Computed values

HSE06-D3(BJ)//r2SCAN+rVV10 predicts that the reaction APTES → SiC9H23NO3* (in which the surface's N-Si bond parts; APTES = (3-aminopropyl)triethoxysilane) on a-Si3N4 slab terminated by NH2 (4.3 nm⁻²) and NH (4.3 nm⁻²) (1.16 nm² cell) (remark: r2SCAN+rVV10 missed its lab check on barriers; its edge-sharing tetrahedra may be unusually reactive; one patch of a glass that a learned potential made; the slab has a lower form) has a transition-state energy relative to the separated reactants of 0.09 eV.

HSE06-D3(BJ)//r2SCAN+rVV10 gives the reaction O-H* + MoO2Cl2 → O-MoO2Cl* + HCl at a full inhibitor layer of pyridine (bound by pyridine → pyridine*; 2.1 per nm²), less one molecule per cell, on a-SiO2 slab with 4.1 surface OH per nm² (1.45 nm² cell) (remark: not checked against measurements; one patch of a glass that a learned potential made; the slab has a lower form) a transition-state energy relative to the separated reactants of -0.27 eV, an activation barrier from the adsorbed state of 0.89 eV, a ΔE, separated reactants → adsorbed products of -0.43 eV and a reaction energy between isolated reactants and isolated products of -0.14 eV.

rev-vdW-DF2//r2SCAN+rVV10 predicts that the reaction Hf(NMe2)4 → C8H23HfN4* + H* (by C-H scission; Hf(NMe2)4 = tetrakis(dimethylamido)hafnium) at a full inhibitor layer of benzotriazole (bound by benzotriazole → C6H5N3*; 2.0 per nm²) on bare W(110) (1.48 nm² cell) (remark: not checked against measurements) has a transition-state energy relative to the separated reactants of -0.08 eV, an activation barrier from the adsorbed state of 0.86 eV, an increase in TS energy caused by the inhibitor, relative to the uninhibited surface, each at its best site of 2.96 eV and a ΔE, separated reactants → adsorbed products of -0.47 eV.

r2SCAN+rVV10 gives the reaction [C6H5N]H* + Hf(NMe2)4 → [C6H5N]Hf(NMe2)3* + HNMe2 (Hf(NMe2)4 = tetrakis(dimethylamido)hafnium) at a full inhibitor layer of aniline (bound by aniline → C6H6N* + ½ H2; 1.9 per nm²) on clean Ru(0001) (1.57 nm² cell) (remark: not checked against measurements) a transition-state energy relative to the separated reactants of -0.54 eV, an activation barrier from the adsorbed state of 0.61 eV, a ΔE, separated reactants → adsorbed products of -1.61 eV and a reaction energy between isolated reactants and isolated products of -1.02 eV.